Calculated properties

tetragonal LaLiMgPd<sub>2</sub> [I-4m2, #119]
functional: PBEsol
bulk modulus: 68 GPa

L12 Ir<sub>3</sub>Ti
functional: r2SCAN
bulk modulus: 321 GPa

hexagonal CHfNNb [P-6m2, #187]
functional: PET-MAD-S 1.6 (machine-learned potential)
bulk modulus: 256 GPa

tetragonal BInN<sub>2</sub> [P-4m2, #115]
functional: LDA
bulk modulus: 229 GPa

cubic AlCu<sub>4</sub>Pt [F-43m, #216]
functional: PET-OMAD-S (machine-learned potential)
bulk modulus: 169 GPa

trigonal CaLi<sub>2</sub>Sb<sub>2</sub>Sr [P-3m1, #164]
functional: PET-MAD-S 1.6 (machine-learned potential)
bulk modulus: 36 GPa

HfSnTe4 [C2/m, No. 12]
functional: rVV10
bulk modulus: 32 GPa

trigonal BaO<sub>6</sub>Ru<sub>2</sub> [P-31m, #162]
functional: PBEsol
bulk modulus: 97 GPa

rhombohedral N<sub>2</sub>SiZn [R3m, #160]
functional: PBEsol
bulk modulus: 185 GPa

hexagonal AgAl<sub>3</sub>AuSr [P6<sub>3</sub>/mmc, #194]
functional: HSE06
bulk modulus: 78 GPa

tetragonal Se<sub>5</sub>Sn<sub>4</sub> [I4/m, #87]
functional: r2SCAN
bulk modulus: 44 GPa

FeCd3Se4 [P-42m]
functional: MACE-MPA-0 (machine-learned potential)
bulk modulus: 42 GPa

monoclinic Au<sub>2</sub>Cs<sub>2</sub>KP<sub>2</sub>Rb [Pm, #6]
functional: PBEsol
bulk modulus: 21 GPa

tetragonal CHfInSc<sub>2</sub> [P4/mmm, #123]
functional: HISS+SOC
bulk modulus: 127 GPa

monoclinic Ge<sub>2</sub>Sc<sub>2</sub>Se<sub>7</sub> [C2/m, #12]
functional: MACE-MPA-0 (machine-learned potential)
bulk modulus: 39 GPa

tetragonal CrFe<sub>2</sub>Ti [P4/mmm, #123]
functional: PBEsol
bulk modulus: 225 GPa

tetragonal As<sub>4</sub>BePbSnZn [I-4, #82]
functional: MACE-MPA-0 (machine-learned potential)
bulk modulus: 59 GPa

Ca2VO3 [Immm]
functional: PBEsol
bulk modulus: 137 GPa

orthorhombic Cu<sub>2</sub>In<sub>4</sub>PS<sub>4</sub>Sb [C222, #21]
functional: PET-OMat-S (machine-learned potential)
bulk modulus: 56 GPa

tetragonal BaLiN [P4<sub>2</sub>/mmc, #131]
functional: PBEsol
bulk modulus: 48 GPa

tetragonal CdInIr<sub>4</sub>Si<sub>2</sub>Sr<sub>4</sub> [I4mm, #107]
functional: PBEsol
bulk modulus: 52 GPa

Hf3Ga [Pm-3n]
functional: r2SCAN
bulk modulus: 118 GPa

tetragonal AgIn<sub>3</sub>Rh<sub>2</sub> [P4/mmm, #123]
functional: SevenNet-l3i5 (machine-learned potential)
bulk modulus: 104 GPa

rhombohedral PtRu<sub>3</sub>Y<sub>2</sub> [R-3m, #166]
functional: PBEsol
bulk modulus: 186 GPa